HISS predicts that the (100) surface of WMo8 in I4/mmm (9.4 Å film) has a computed band gap E_g of 0.0 eV. optPBE-vdW predicts that Cd3ZnSTe3 in R3m has a computed band gap E_g of 0.3 eV. HISS predicts that Ca5Pd4Au in P4/mmm, #123 has a computed band gap E_g of 0.0 eV. HSE06 gives VOs in Pm-3m, #221 a computed band gap E_g of 0.0 eV. LDA gives the (100) surface plane of CsLi2Sb in Pmmn, #59 (19.1 Å thick film) a computed band gap E_g of 0.8 eV. HSE06 gives the (100) surface plane of Fe2CoNi3 in Cmmm, #65 (5.2 Å thick film) a computed band gap E_g of 0.0 eV. HSE06@PBE gives the (001) surface plane of Ba2HfO4 in I4/mmm, #139 (13.3 Å thick film) (remark: doubtful: the cell, or its vacuum, may be too small for this result) a computed band gap E_g of 4.0 eV. HISS predicts that the (001) surface plane of Hf2CuSi4 in Cmcm, #63 (5.5 Å thick film) has a computed band gap E_g of 0.0 eV.